With r2SCAN+rVV10, we obtain for Na2CdSnS4 (sodium cadmium tin sulfide) (space group I-4) a bulk over shear modulus of 3.78, a longitudinal sound speed of 3.37 km/s, a transverse sound speed of 1.49 km/s, a mean sound speed of 1.68 km/s, a Debye temperature of 169 K and a minimum lattice thermal conductivity of 0.40 W/(m K).
Calculations on Mg3Ag12Zn intermetallic (space group P4/mmm) with r²SCAN yield a width of hyperbolic range of 0.00 eV and a mean interband ε2 from 800 to 2500 nm of 5.9.
With HSE06, we obtain for K3Ba2PaO6 (potassium barium protactinium oxide) (space group C2/m) a calculated least direct gap of 4.96 eV, a calculated band gap with spin-orbit coupling of 4.67 eV and a calculated least direct gap with spin-orbit coupling of 4.73 eV.
With r2SCAN+rVV10, we obtain for C8H12O4S (space group P2_1) an energy above hull of 197 meV/atom, a cohesive energy of 4.53 eV/atom and a density of 1.54 g/cm³.
With r²SCAN, we obtain for La3BeScS7 (lanthanum beryllium scandium sulfide) (space group P6_3) a distance to the next valence band of 0.00 eV.
With r²SCAN, we obtain for Pd12PtBi3 intermetallic (space group P4/mmm) an absorption of a small sphere in water (400 to 700 nm) of 13 μm²/μm³ and an absorption of a small sphere in water (700 to 1350 nm) of 3.6 μm²/μm³.
With r²SCAN, we obtain for hexagonal LiZnSb (space group P63mc) an energy of formation of -0.45 eV/atom.
Calculations on KEu(SO4)2 (space group P-1) with r²SCAN yield a volume of 13.7 Å³/atom.
With r²SCAN, we obtain for CaScCu2Si2 (space group P-3m1) a quadrupole coupling size (Sc) of 6.77 MHz, a highest NQR line (Sc) of 1.45 MHz, a field gradient Vzz (Cu) of 4.67 ×10²¹ V/m², a field gradient's asymmetry (Cu) of 0.00, a quadrupole coupling size (Cu) of 24.9 MHz and a highest NQR line (Cu) of 12.4 MHz.
Calculations on YTiO3Br (space group C2/m) with r²SCAN yield an electrons per atom (filled shells, Br 4p) of 5.4 and a band centre from the valence band top (filled shells, Br 4p) of -1.31 eV.
Calculations on Y9In3C2 (yttrium indium carbide) (space group P-3m1) with r²SCAN yield an energy of formation of -0.60 eV/atom.
With r²SCAN, we obtain for NiAu6Zn5 intermetallic (space group Immm) a resistivity times mean free path along worst axis of 10.9 ×10⁻¹⁶ Ω m².